Computed values

Rh4CoNi5 in C2/m, #12, (110) face, 10.5 Å slab by DFT-LDA (remark: doubtful: it includes the strain energy of another functional's geometry) => surface energy 3.2 J/m2